Calculated properties

Compound & Symmetry & System & Method & Remark & a$_{iso}$(²⁷Al) [MHz] & Axial part b of the aluminum-27 hyperfine interaction (A∥ = A$_{iso}$ + 2b) [MHz] \\
\hline
alpha-Al2O3 & R-3c & interstitial O, charge +1, spin 1/2, about C1 symmetry, nucleus: Al with 6 O at 1.81 to 1.98 Å, 2.44 Å from the atom with the most spin & r2SCAN on HSE06 geometries & the isotropic part lacks core polarization & 5.49 & 1.54 \\
2H-AlN & - & $\mathrm{V_{Al}}$, charge -2, spin 1/2, about Cs symmetry, nucleus: Al with 4 N at 1.87 to 1.90 Å, 1.87 Å from the atom with the most spin, mean of 2 alike & hybrid DFT (HSE06) & the isotropic part lacks core polarization & -29.3 & 1.19 \\